Calculated properties

compound & symmetry & system & functional & remark & result \\
\hline
V5S4Se6 & P3m1 & -1.2% uniaxial strain along [1-100] & LDA & - & N(E) within ~0.4 eV of E_F 0.659 states/eV per atom \\
cubic Ag₇O₁₂Pr & Im3̄ & - & r²SCAN & - & N(E) within ~0.4 eV of E_F 0.311 states/eV per atom \\
tetragonal Au₁₂Mn₃Sc & P4/mmm & - & rMS-RPBEl & not the ground state & N(E) within ~0.4 eV of E_F 0.465 states/eV per atom; near-E_F spin polarization -26.20 %; highest spin moment of any atom 4.277 μB \\
orthorhombic NiO₄V & Imma & - & GGA-PBEsol & - & N(E) within ~0.4 eV of E_F 0.519 states/eV per atom; highest spin moment of any atom 0.000 μB; near-E_F spin polarization -0.17 % \\
trigonal CSi₄Sn & P3m1 & - & HSE & - & N(E) within ~0.4 eV of E_F 0.151 states/eV per atom \\
trigonal AgB₂F₈Pd & P3̄m1 & - & GGA-PBEsol & - & N(E) within ~0.4 eV of E_F 0.644 states/eV per atom \\
monoclinic Ag₄AlGaY₆ & C2/m & +2.4% biaxial strain in the (010) plane, other dimensions held & r2SCAN+rVV10 & - & N(E) within ~0.4 eV of E_F 0.745 states/eV per atom \\
low-temperature monoclinic BaBiO3 & P21/c & +1% biaxial strain in the (001) plane & GGA-PBEsol & - & N(E) within ~0.4 eV of E_F 0.087 states/eV per atom; strain energy per atom 2.036 meV atom⁻¹; mean in-plane stress (negative in compression) 2.214 GPa \\